DFT results

InWO4 (P2_1/c) by HSE06 → DOS within ~0.4 eV of E_F 0.308 states/eV per atom
Ga2Zn2Y (I4/mmm) by PBEsol → G_VRH 43.47 GPa, Young's modulus (Voigt–Reuss–Hill average) 111.9 GPa, elastic constant C11 131.9 GPa, elastic constant C12 55.10 GPa, elastic constant C13 69.56 GPa, elastic constant C33 138.2 GPa